PBEsol predicts that the neutral Si vacancy (V_Si) in Ge₇Si [R3] (Ge-rich environment, 32 atoms per supercell) has a formation energy of 1.76 eV.
r²SCAN+D3(BJ) predicts that the neutral Hf vacancy (V_Hf) in HfSiO₄ [F4̄3m] (24-atom cell, chemical potentials of the pure elements) (remark: doubtful: it includes the strain energy of another functional's geometry) has a formation energy of 17.83 eV.
PBEsol predicts that the neutral Ge vacancy (V_Ge) (6-fold site) in Sn₃Ge₃N₈ [R3̄m] (28-atom cell, chemical potentials of the pure elements) (remark: doubtful) has a formation energy of 7.26 eV.
LDA gives the neutral S vacancy (V_S) in MoSSe [P6̄m2] (24-atom cell, chemical potentials of the pure elements) (remark: doubtful: it includes the strain energy of another functional's geometry) a formation energy of 3.73 eV.
r²SCAN+D3(BJ) gives the neutral Se vacancy (V_Se) (site 1 of 2) in W₂SSe₂Te [P3m1] (24-atom cell, chemical potentials of the pure elements) a formation energy of 3.20 eV.
revTPSS gives the neutral O vacancy (V_O) (site 2 of 6) in ReWO₆ [Cmmm] (24-atom cell, chemical potentials of the pure elements) (remark: doubtful: it includes the strain energy of another functional's geometry) a formation energy of 3.97 eV.
PBE gives neutral Al on the In site (Al_In) (site 1 of 2) in AlGa₃In₂N₆ [P3m1] (36-atom cell, chemical potentials of the pure elements) a formation energy of -3.46 eV.
PBE gives a neutral Cu interstitial (Cuᵢ) in antifluorite K₂O (K-rich environment, 48 atoms per supercell) (remark: doubtful: it includes the strain energy of another functional's geometry) a formation energy of 3.39 eV.
SevenNet-0+D3(BJ) (machine-learned potential) gives neutral S on the Ge site (S_Ge) in GeS₂ [Ibam] (in-plane strain: -2.4% biaxial, plane: (001), cell size: 36 atoms, μ_Ge at the Ge-rich limit) a formation energy of 3.13 eV.
PBE+D3(BJ) gives a neutral Se vacancy (site 2 of 3) in Al2Se3 [Cc] (30-atom cell, Al-rich) (remark: doubtful: it includes the strain energy of another functional's geometry) a formation energy of 2.12 eV.
LDA gives the neutral F vacancy (V_F) (site 1 of 3) in CsBrF₄ [Immm] (24-atom cell, chemical potentials of the pure elements) (remark: doubtful: it includes the strain energy of another functional's geometry) a formation energy of 2.73 eV.
PBE predicts that the neutral O vacancy (V_O) (site 4 of 6) in Zr₃HfO₈ [Pmm2] (24-atom cell, chemical potentials of the pure elements) has a formation energy of 5.78 eV.
PBEsol predicts that the neutral S vacancy (V_S) in MnS [R3̄m] (S-rich environment, 28 atoms per supercell) has a formation energy of 3.02 eV.
r2SCAN predicts that a neutral F vacancy in KRbAgAlF6 [F-43m] (40-atom cell, from the pure elements) (remark: doubtful: it includes the strain energy of another functional's geometry) has a formation energy of 5.66 eV.
r2SCAN gives a neutral lattice vacancy (Vac_V) in bcc V (32-atom cell, chemical potentials of the pure elements) a formation energy of 2.46 eV. As measured, V (bcc, Im-3m) has a vacancy formation energy of 2.2 eV.
RPBE gives a neutral Na vacancy (site 2 of 2) in NaO [P-62m] (36-atom cell, Na-rich) (remark: doubtful: it includes the strain energy of another functional's geometry) a formation energy of 2.06 eV.
PBE predicts that the neutral Ti vacancy (V_Ti) in TiSi₂O₆ [C222] (36-atom cell, chemical potentials of the pure elements) (remark: doubtful: it includes the strain energy of another functional's geometry) has a formation energy of 16.51 eV.
revTPSS predicts that the neutral Al vacancy (V_Al) in InAl₃N₄ [Pm3̄m] (32-atom cell, chemical potentials of the pure elements) (remark: doubtful: it includes the strain energy of another functional's geometry) has a formation energy of 5.10 eV.
PBE+D3 predicts that a neutral C interstitial (Cᵢ) in rock-salt LaSe [Fm3̄m] (Se-rich environment, 32 atoms per supercell) (remark: doubtful: it includes the strain energy of another functional's geometry) has a formation energy of 1.75 eV.
LDA predicts that the neutral S vacancy (V_S) in GaIn₃Se₃S [P3m1] (32-atom cell, chemical potentials of the pure elements) (remark: doubtful: it includes the strain energy of another functional's geometry) has a formation energy of 2.75 eV.
PBEsol gives the neutral Ag vacancy (V_Ag) in Ag₂ReCl₆ [R3̄] (36-atom cell, chemical potentials of the pure elements) (remark: not the ground state; doubtful: it includes the strain energy of another functional's geometry) a formation energy of 0.16 eV.
LDA gives a neutral W interstitial in W2S3Te [P3m1] (24-atom cell, from the pure elements) (remark: doubtful: it includes the strain energy of another functional's geometry) a formation energy of 4.00 eV.
r2SCAN gives neutral Se on the Te site (Se_Te) (site 1 of 2) in Ge₇SeTe₆ [R3] (28-atom cell, chemical potentials of the pure elements) a formation energy of -0.24 eV.
MACE-MPA-0 (machine-learned potential) predicts that a neutral O vacancy (next to 2 Ti) in ZrTiO4 [Pmc21] (24-atom cell, from the pure elements) (remark: doubtful) has a formation energy of 5.89 eV.